Computed values

N at a vacancy of Au near Au on Al's site in AuAl (space group P21/m) (replacing one 2e Al atom whose nearest neighbor is Au at 2.61 Å, cell with β = 92°) was studied in r2SCAN (remark: not checked against measurements; may depend on the cell's size), where its formation energy relative to that of interstitial N next to a vacancy of Al, vacancy on the 2e Al site whose nearest neighbor is Au at 2.61 Å equals -1.10 eV.